The band of the antisymmetric Si-O stretch of OH bonded to Si (mixed with the bend of OH bonded to Si; Si-O stretch of OH bonded to Si; one mode per cell) on amorphous SiO2 slab bearing 4.1 OH per square nanometer of surface (1.5 nm² cell) was studied in r²SCAN+rVV10 (remark: not checked against measurements; one small patch, and a learned potential made the glass), where its IR intensity per cell from the dynamic dipole normal to the surface equals 1.4 km/mol.